First-principles data

At the PBE+U level, Cs2F2Ni2O3 (space group C2/m, monoclinic) shows an E_f of -1.7 eV/atom.
According to PBE, spinel MgO4Rh2 (remark: doubtful: it includes the strain energy of another functional's geometry) has an E_f of -1.2 eV/atom.
At the LDA level, P4Te3 (space group R-3m, rhombohedral) shows an E_f of 0.2 eV/atom.
At the PET-MAD-S 1.6 (machine-learned potential) level, CdSSnTe (space group P3m1, trigonal) shows an E_f of -0.4 eV/atom.